monoclinic C2H7B7P2ICl(100) slab (P21/c) by r²SCAN → surface energy σ 0.03 J m⁻²
hexagonal LiNa3S4(10-11) slab (P-6m2) by r²SCAN+rVV10 → surface energy σ 0.46 J m⁻²
AlTa3C2 MAX phase(20-21) slab by r²SCAN → surface energy σ 2.47 J m⁻²
orthorhombic FeV12Ge3(011) slab (Pmmm) by r²SCAN → surface energy σ 2.32 J m⁻²
cubic VCa6O8(100) slab (Fm-3m) by r²SCAN → surface energy σ 0.71 J m⁻²
orthorhombic Sn3Co2Fe(001) slab (Pmma) by r²SCAN → surface energy σ 1.06 J m⁻²
cubic Cu3GdBa4O9(221) slab (Pm-3n) by r²SCAN → surface energy σ 1.14 J m⁻²
tetragonal Sc4LiO5(001) slab (I4/m) by r²SCAN → surface energy σ 1.18 J m⁻²
ZrPtSn (F-43m), (100) surface by r²SCAN → surface energy σ 1.94 J m⁻²
CeCrN2 (Pnma), (103) surface by r²SCAN → surface energy σ 1.65 J m⁻²
trigonal Sr2SF2(01-11) slab (P-3m1) by r²SCAN → surface energy σ 0.42 J m⁻²
Cu2B2TeSe3 (C2), (210) surface by r²SCAN → surface energy σ 0.35 J m⁻²
hexagonal Co3Mn2Si(21-30) slab (P63/mmc) by r²SCAN → surface energy σ 2.22 J m⁻²
akimotoite (MgSiO3) (R-3), (10-10) face by r²SCAN → surface energy σ 1.41 J m⁻²
Mn2CoB2 (P4/mbm), (301) surface by r²SCAN → surface energy σ 2.93 J m⁻²
monoclinic PdAs2(20-1) slab (C2/c) by r²SCAN → surface energy σ 0.99 J m⁻²
cubic Ga6MnNd2(110) slab (Fm-3m) by r²SCAN → surface energy σ 1.20 J m⁻²
orthorhombic Sn4AuRb3(010) slab (Pmmn) by r²SCAN → surface energy σ 0.22 J m⁻²
Dy5Pb3N (P63/mcm), (10-12) surface by r²SCAN+rVV10 → surface energy σ 1.26 J m⁻²
orthorhombic Sn2In2Co3(100) slab (Immm) by r²SCAN → surface energy σ 0.98 J m⁻²
hexagonal Ru3MnY2(0001) slab (P63/mmc) by r²SCAN → surface energy σ 1.69 J m⁻²
tetragonal BeSeO4(112) slab (I-4) by r²SCAN → surface energy σ 0.57 J m⁻²
tetragonal Sn4S5(110) slab (I4/m) by r²SCAN → surface energy σ 0.14 J m⁻²
rhombohedral TlYB2O6(10-14) slab (R-3) by r²SCAN → surface energy σ 0.77 J m⁻²